Simulation summary

DFT (PBE) predicts that ordered PdNiGe0.5Si1.5 in Pm, monoclinic has an average volume per atom of 14 Å³ per atom.